Calculated properties

Calculations on GaCl$_3$ precursor or reactant on an unpassivated monoclinic ZrO$_2$($\bar{1}$11) surface (non-dissociative adsorption, θ = 0.75 nm⁻²) with ωB97M-V//r2SCAN+rVV10 (remark: not checked against measurements; counts from the monomer, though the vapour can be largely dimers) yield an adsorbate binding energy E$_b$ (more negative = stronger binding) of -3.07 eV. Calculations on N$_2$O adsorbed on the (0001) face of ruthenium with an existing adlayer of 2.5 acac/nm² (1.59 nm² cell, acac: acetylacetonate) with RPBE//rev-vdW-DF2 (remark: the same calculation in rev-vdW-DF2 missed its lab check on clean surfaces) yield an adsorption energy ΔE$_{ads}$ (exothermic negative) of -0.14 eV. Calculations on IrCp(CO)2 adsorbed on Ir(111) precovered with 3.7 NH per nm² (in-plane cell area 1.61 nm²) with rev-vdW-DF2 (remark: this method missed its lab check on clean surfaces; an adsorbate's ring lies on the surface, and has nearly left its metal; the layer has a lower arrangement that the search missed; the search may have missed a lower arrangement of the layer) yield an adsorption energy ΔE$_{ads}$ (exothermic negative) of -2.91 eV and an adsorption energy relative to that on the clean surface (positive = destabilized) of 0.64 eV. With ωB97M-V//r2SCAN+rVV10, we obtain for CF$_2$ on GaN(0001) with 0.75 Cl per top Ga atom (non-dissociative adsorption, θ = 0.95 nm⁻²) (remark: not checked against measurements; the slab has an unscreened polarization field; a bond of the surface opens) an adsorbate binding energy E$_b$ (more negative = stronger binding) of -0.73 eV. With RPBE//rev-vdW-DF2, we obtain for Al(CH$_3$)$_3$ on Cp-precovered Mo(110) (2.3 Cp/nm²) (in-plane cell area 1.75 nm²) (remark: the same calculation in rev-vdW-DF2 missed its lab check on clean surfaces; an adsorbed state may be short-lived; it may split as it lands) an adsorption energy ΔE$_{ads}$ (exothermic negative) of 0.19 eV. With r2SCAN+rVV10//rev-vdW-DF2, we obtain for CH$_3$ on the methylcyclopentadienyl-modified Rh(111) slab (initial MeCp surface density 1.9 per nm²) (in-plane cell area 1.57 nm²) (remark: the same calculation in rev-vdW-DF2 missed its lab check on clean surfaces; the slab's lower magnetic state isn't used) an adsorption energy ΔE$_{ads}$ (exothermic negative) of -1.90 eV. With RPBE-D3//r2SCAN+rVV10, we obtain for W(CO)$_6$ on an isolated monolayer of WS$_2$ (non-dissociative adsorption, θ = 0.72 nm⁻²) (remark: not checked against measurements) an adsorbate binding energy E$_b$ (more negative = stronger binding) of -0.45 eV. With RPBE-D3//r2SCAN+rVV10, we obtain for MoCl$_5$ adsorbed on F-terminated Si(100)-(2×1) with one F per dimer atom (non-dissociative adsorption, θ = 0.85 nm⁻²) (remark: not checked against measurements; at best metastable, as a reacted form is lower in r2SCAN+rVV10) an adsorbate binding energy E$_b$ (more negative = stronger binding) of -0.32 eV. Calculations on AlH(CH$_3$)$_2$ on Al/Rh-terminated RhAl(110) in the presence of preadsorbed chlorine (5.9 × 10¹⁴ atoms/cm²) (in-plane cell area 1.01 nm²) with r2SCAN+rVV10//rev-vdW-DF2 (remark: the same calculation in rev-vdW-DF2 missed its lab check on clean surfaces; a bond is so stretched that an adsorbate may be little more than its pieces; the layer rearranges into a higher form than its reference, and a lower one may exist; it may split as it lands) yield an adsorption energy ΔE$_{ads}$ (exothermic negative) of -2.55 eV and an adsorption energy relative to that on the clean surface (positive = destabilized) of 0.17 eV. With rev-vdW-DF2, we obtain for Al/Ru-terminated RuAl(110) with adsorbed H$_2$ (remark: this method missed its lab check) an adsorption energy ΔE$_{ads}$ (exothermic negative) of -0.78 eV. With optB88-vdW//rev-vdW-DF2, we obtain for HI adsorbed on the Si-terminated Mo$_3$Si(110) surface pre-covered by 5.9 I nm⁻² (in-plane cell area 1.35 nm²) (remark: the same calculation in rev-vdW-DF2 missed its lab check on clean surfaces) an adsorption energy ΔE$_{ads}$ (exothermic negative) of -0.27 eV. Calculations on MeOH adsorbed on TiN(111), with a full layer of F in the places of the next N (non-dissociative adsorption, θ = 1.08 nm⁻²) with vdW-DF2 (remark: not checked against measurements; an idealized termination) yield an adsorbate binding energy E$_b$ (more negative = stronger binding) of -0.22 eV.